Q: What does RPBE give for a single Mo adatom on the Co(0001) surface alloy with 25 at.% Ga in the outermost layer (remark: the added element's arrangement is assumed)?
A: The d_min(adatom–Co) at the lowest-energy adsorption site is 2.23 Å, the height h at the preferred adsorption site, above the top atom of the clean surface is 1.28 Å, the Bader charge in the ground-state adsorption site is 0.35 e and the abs(ms) of the adatom from Hirshfeld partitioning, lowest-energy adsorption site is 0.66 Bohr magnetons.